Co2TiSe3 (P21/m, no. 11) was studied in DFT-HSE06, where its maximum spin magnetic moment on a single atom equals 2.060 Bohr magnetons.

The (1 1 0) surface of CoFeTi2Sb2 (I-42d, no. 122) (8.3 Å thick) was studied in DFT-r2SCAN (remark: doubtful), where its maximum spin magnetic moment on a single atom equals 2.366 Bohr magnetons.

Within HISS, the (0 1 0) surface of GaCrAg2F8 (Cmmm, no. 65) (7.6 Å thick) is found to have a maximum spin magnetic moment on a single atom of 2.576 Bohr magnetons.

Co2Cu4SiGeO10 (Cm, no. 8) was studied in DFT-r2SCAN, where its maximum spin magnetic moment on a single atom equals 2.691 Bohr magnetons.

N substituting for O in LaYO3 (P6/mmm) (1 in 18) was studied in DFT-r2SCAN (remark: doubtful), where its maximum spin magnetic moment on a single atom equals 0.760 Bohr magnetons.

Within DFT-HSE06, the (010) surface of V2IrTe6 (C2/m) (5.9 Å film) (remark: doubtful: a missing or small moment may come from starting with too little spin, or none) is found to have a maximum spin magnetic moment on a single atom of 0.009 Bohr magnetons.

Within DFT-PBEsol, the (1 1 0) surface of Mn3Cd2O8 (C2/m, no. 12) (5.0 Å thick) (remark: not the ground state) is found to have a maximum spin magnetic moment on a single atom of 2.611 Bohr magnetons.

Within DFT-r2SCAN, H at the O position (HO) (2-fold site) in monoclinic MoZnO4 (1 out of 16) (remark: doubtful: two programs disagree under PBEsol) is found to have a maximum spin magnetic moment on a single atom of 0.479 Bohr magnetons.

Neutral Cu on the Ge site (CuGe) in CuGeF6 (P-1, no. 2) (simulation box of 32 atoms) was studied in DFT-r2SCAN, where its maximum spin magnetic moment on a single atom equals 1.188 Bohr magnetons.

Within DFT-PBEsol, Ru substituting for Ta in Ta2O5 (Cmmm) (1 in 8) (remark: doubtful: differences from other cells or methods may come from unequal k-meshes, smearings or other settings) is found to have a maximum spin magnetic moment on a single atom of 1.481 Bohr magnetons.

Within DFT-r2SCAN, GaVF6 (P-1, no. 2) is found to have a maximum spin magnetic moment on a single atom of 1.860 Bohr magnetons.

Within GAM, CrScNa2Se4 (P2/m, no. 10) is found to have a maximum spin magnetic moment on a single atom of 3.340 Bohr magnetons.

Within DFT-PBEsol, Ge at the B position (GeB) in Cu2SrB2O6 (I4/mcm, no. 140) (1 out of 8) (remark: not the ground state) is found to have a maximum spin magnetic moment on a single atom of 0.727 Bohr magnetons.

The (11-20) surface of CoAuO2 (R-3m, no. 166) (10.0 Å thick) was studied in DFT-HSE06, where its maximum spin magnetic moment on a single atom equals 2.904 Bohr magnetons.

The (001) surface of Cd2CuP2O8 (P-1) (19.5 Å film) was studied in DFT (LDA), where its maximum spin magnetic moment on a single atom equals 0.588 Bohr magnetons.

MoHfV2O8 (Cmm2, no. 35) was studied in DFT-HSE06, where its maximum spin magnetic moment on a single atom equals 1.424 Bohr magnetons.

Within DFT-r2SCAN, the (100) surface of AgNi2GaF8 (Cmmm) (10.0 Å film) is found to have a maximum spin magnetic moment on a single atom of 1.763 Bohr magnetons.

The (0 1 0) surface of CrLiGe2O6 (C2/c, no. 15) (8.5 Å thick) was studied in BEEF-vdW, where its maximum spin magnetic moment on a single atom equals 2.784 Bohr magnetons.

Within N12, GdF3 (Pnma) is found to have a maximum spin magnetic moment on a single atom of 6.787 Bohr magnetons.

fluorite NpO2 was studied in DFT-r2SCAN, where its maximum spin magnetic moment on a single atom equals 3.032 Bohr magnetons.

Within DFT-HSE06, BaY2NiO5 (Immm) (remark: not the ground state) is found to have a maximum spin magnetic moment on a single atom of 1.695 Bohr magnetons.

Within HSEsol, MnLaSiN (P4/nmm, no. 129) is found to have a maximum spin magnetic moment on a single atom of 3.382 Bohr magnetons.

Within DFT-PBEsol, the (1 0 0) surface of VTiO4 (Pmma, no. 51) (3.8 Å thick) (remark: doubtful: the result may have an error that comes from the set-up or the analysis) is found to have a maximum spin magnetic moment on a single atom of 0.487 Bohr magnetons.

MnRbCl2Br (I4/mcm, no. 140) was studied in DFT-r2SCAN, where its maximum spin magnetic moment on a single atom equals 4.441 Bohr magnetons.

fergusonite TaGdO4 (C2/c, no. 15) was studied in DFT-PBEsol, where its maximum spin magnetic moment on a single atom equals 6.871 Bohr magnetons.

Within DFT (LDA), RuBaTeO6 (P312, no. 149) is found to have a maximum spin magnetic moment on a single atom of 1.394 Bohr magnetons.

CsGdSe2 (R-3m) was studied in DFT-r2SCAN, where its maximum spin magnetic moment on a single atom equals 7.023 Bohr magnetons.

V2Sc2O7 (C2/m, no. 12) was studied in r2SCAN+D3(BJ), where its maximum spin magnetic moment on a single atom equals 0.831 Bohr magnetons.

Within DFT-PBEsol, the (11-20) surface of Cr2GaN (R3m) (4.2 Å film) (remark: doubtful: differences from other cells or methods may come from unequal k-meshes, smearings or other settings) is found to have a maximum spin magnetic moment on a single atom of 1.313 Bohr magnetons.

Within DFT-HSE06, Sb at the Be position (SbBe) in wurtzite-derived BeSiN2 (1 out of 8) (remark: doubtful: differences from other cells or methods may come from unequal k-meshes, smearings or other settings) is found to have a maximum spin magnetic moment on a single atom of 0.175 Bohr magnetons.

Within WC, a sheet of Cu2MoCl6 is found to have a maximum spin magnetic moment on a single atom of 1.726 Bohr magnetons.

Within DFT-r2SCAN, a neutral vacancy on the Ti sublattice (VTi) in TiMg2O4 (Pbam, no. 55) (simulation box of 28 atoms) (remark: doubtful) is found to have a maximum spin magnetic moment on a single atom of 0.752 Bohr magnetons.